First-principles data

With MACE-MPA-0 (machine-learned potential), we obtain for HfNi2Si2 (I4/mmm, No. 139) (+2% uniaxial strain along [001], other dimensions held) an E_strain of 4.181 meV per atom and a uniaxial stress (tension positive) of 4.793 GPa.
With PBEsol, we obtain for InGaN2 (P-4m2, No. 115) (-2% uniaxial strain along [100]) an E_strain of 3.610 meV per atom and a uniaxial stress (tension positive) of -4.247 GPa.
Calculations on GeSi3O8 (C2, No. 5) (-0.8% uniaxial strain along [100]) with rigid-ion Morse (force field) yield an E_strain of 0.130 meV per atom and a uniaxial stress (tension positive) of -0.351 GPa.
With PET-OMAD-S (machine-learned potential), we obtain for TiNiGe (Pnma, No. 62) (+2.4% biaxial strain in the (010) plane) an E_strain of 10.96 meV per atom and a mean in-plane stress σ_∥ (positive = tensile) of 5.360 GPa.
With LDA, we obtain for zinc-blende AlAs (F-43m) (-4.5% biaxial strain in the (001) plane, other dimensions held) an E_strain of 51.60 meV per atom and a mean in-plane stress σ_∥ (positive = tensile) of -8.950 GPa.
Calculations on Ga5P2As3 (R3m, No. 160) (+2.25% uniaxial strain along [11-20]) with GFN1-xTB (tight binding) yield an E_strain of 3.075 meV per atom and a uniaxial stress (tension positive) of 1.849 GPa.
Calculations on alpha-Zn3P2 (P4_2/nmc, No. 137) (-1% biaxial strain in the (100) plane) with PBEsol yield an E_strain of 2.063 meV per atom and a mean in-plane stress σ_∥ (positive = tensile) of -1.559 GPa.
Calculations on Ga2AlPAs2 (I-4m2, No. 119) (-3.6% biaxial strain in the (100) plane, other dimensions held) with PET-OMAD-S (machine-learned potential) yield an E_strain of 32.39 meV per atom and a mean in-plane stress σ_∥ (positive = tensile) of -7.098 GPa.
Calculations on SnBi4Te7 (P-3m1, No. 164) (+3.6% biaxial strain in the (0001) plane) with rev-vdW-DF2 yield an E_strain of 15.80 meV per atom and a mean in-plane stress σ_∥ (positive = tensile) of 1.976 GPa.
Calculations on Li2PNbS6 (R3, No. 146) (-1% uniaxial strain along [1-100]) with PBE+D3(BJ) yield an E_strain of 0.410 meV per atom and a uniaxial stress (tension positive) of -0.568 GPa.
With PBEsol, we obtain for vacancy-ordered double perovskite Cs2TeCl6 (+2% biaxial strain in the (001) plane, other dimensions held) an E_strain of 1.784 meV per atom and a mean in-plane stress σ_∥ (positive = tensile) of 0.428 GPa.
Calculations on InGaPAs (R3m) (+1.2% biaxial strain in the (0001) plane) with MACE-MPA-0 (machine-learned potential) yield an E_strain of 2.741 meV per atom and a mean in-plane stress σ_∥ (positive = tensile) of 1.421 GPa.
With PET-OMat-S (machine-learned potential), we obtain for Y3Sc2Al2N7 (R3m, No. 160) (-0.5% biaxial strain in the (0001) plane) an E_strain of 0.797 meV per atom and a mean in-plane stress σ_∥ (positive = tensile) of -2.135 GPa.
Calculations on m-Li2ZrO3 (-3% biaxial strain in the (001) plane) with PBE yield an E_strain of 13.97 meV per atom and a mean in-plane stress σ_∥ (positive = tensile) of -7.182 GPa.
Calculations on Pb5S4Se (C2/m, No. 12) (+3% biaxial strain in the (001) plane, other dimensions held) with LDA yield an E_strain of 21.21 meV per atom and a mean in-plane stress σ_∥ (positive = tensile) of 4.128 GPa.
With PET-OMat-S (machine-learned potential), we obtain for In2AlPAs2 (Imm2, No. 44) (+1.5% shear strain between [010] and [001]) an E_strain of 0.768 meV per atom and a shear stress of 0.623 GPa.